DFT results

HSE06@PBE predicts that a sheet of NaBiCl4 (sodium tetrachlorobismuthate) has a calculated Eg of 3.8 eV.

Experimentally, HfO2 (phase not stated) has a smallest direct gap of 5.9 eV. GW (G0W0 from PBEsol) predicts that anatase HfO2 (space group I41/amd) has a calculated min. direct gap of 6.666 eV.

DFT-LDA gives LuSi2NbO8 (space group I-4m2, tetragonal) (+3% biaxial strain in the (001) plane) a mean atomic volume of 11 A^3/atom.

r2SCAN meta-GGA gives HfZr3O8 (space group Pmm2) (+1.6% biaxial strain in the (100) plane) a mean atomic volume of 11 A^3/atom.

BLYP gives Ir2Pt3PdSi3 (space group Amm2, orthorhombic) a formation energy per atom of -0.4 eV atom⁻¹.

Experimentally, BaTiO3 (P4mm) has an electron mass of 6.5 m_e (n-type). revPBE gives tetragonal barium metatitanate (space group P4mm, tetragonal) (+3% biaxial strain in the (100) plane, other dimensions held) an electron effective mass of 0.68 m_e.

DFT-LDA gives Ag2CuIn3Sn2 (space group Pm, monoclinic) a mean atomic volume of 21 A^3/atom.

MACE-MPA-0 (machine-learned potential) predicts that TaMo2CrN4 (space group P3m1, trigonal) has a formation energy per atom of -0.6 eV atom⁻¹.